Calculated properties

* Mg5CdPt4Au2 (I4/mmm): rev-vdW-DF2 (remark: doubtful: it includes the strain energy of another functional's geometry) ΔE_mix vs. P4/mmm Mg3Pt2Au and P4/mmm Cd3Pt2Au 4.312 meV/atom